Simulation summary

[DFT-r2SCAN] ScNiGa (Pnma): modulus of rigidity = 31 GPa, E = 86 GPa
[DFT-r2SCAN] TiNbMn2 (Fm-3m): net magnetization = 0.2 Bohr magnetons per atom
[DFT-r2SCAN] Dy2ScGe2 (P4/mbm): mass per unit volume = 7.55 g/cc, energy relative to competing phases = 28 meV atom⁻¹, electronic density of states at the Fermi level N(EF) = 0.60 per eV per atom
[DFT-r2SCAN] Al2AsP (P-4m2), (113) surface: surface energy = 1.2 J m⁻²
[DFT-r2SCAN] PtGeO4 (Cmmm), no spin: formation energy per atom = -1.2 eV/atom
[DFT-r2SCAN] Ba3Sc2V2P2O5 (I4/mmm): modulus of rigidity = 50 GPa, E = 128 GPa
[r²SCAN+U] Cu4V3O8 (R3): modulus of rigidity = 44 GPa, E = 118 GPa
[DFT-r2SCAN] Co2Zr2TaN5 (P-1): formation energy per atom = -1.1 eV/atom
[r²SCAN+rVV10] RuSnSi2As5 (Cmce): volume per atom = 20 Å³ per atom
[r²SCAN+rVV10] La2Ag2MgSe5 (C2/m): volume per atom = 24 Å³ per atom
[DFT-r2SCAN] Na3NbO4 (I-42m): mass per unit volume = 2.96 g/cc, E_coh = 5.00 eV/atom; vs observed: Na3NbO4 (form A, monoclinic, C2/m): density 3.84 g/cm³ (X-ray density, Z = 8, X-ray powder diffraction)
[r²SCAN+U] Ti3O2 (I4/mmm): largest local moment = 0.96 μ_B, magnetisation μ0M = 0.00 T, energy advantage of parallel spin alignment over the best alternative arrangement = -211.4 meV per magnetic atom